First-principles data

r2SCAN+rVV10 run on In2Th3I12Cl2 in C2, no spin finished: ρ_calc = 5.48 g/cc, cohesive energy Ec = 3.62 eV per atom
rev-vdW-DF2 run on tin(IV) hydride in I-43m finished: ρ_calc = 2.37 g/cc, formation energy ΔEcp relative to the most competing phases = 279 meV atom⁻¹
r2SCAN+rVV10 run on TaWSe4 in Pmma finished: ρ_calc = 8.79 g/cc, formation energy ΔEcp relative to the most competing phases = 16 meV atom⁻¹, cohesive energy Ec = 5.35 eV per atom, Fermi-level density of states = 0.39 per eV per atom; vs observed: W0.50Ta0.50Se2 (alloy, CdCl2 type, R-3m): density = 8.999 g/cm³ (powder, X-ray density)
DFT-r2SCAN run on RbNbF6 in Fm-3m finished: ρ_calc = 2.31 g/cc, formation energy ΔEcp relative to the most competing phases = 28 meV atom⁻¹, cohesive energy Ec = 4.94 eV per atom